First-principles data

## bcc Mo Σ19 (116)[1-10] symmetric tilt grain boundary containing As, solute at its minimum-energy site, area per solute 0.61 nm²
r2SCAN meta-GGA results
solute-to-nearest-Mo distance for the As solute: 2.56 Å
q_Bader of the As solute: -1.00 e
As solute Voronoi volume: 14.4 Å^3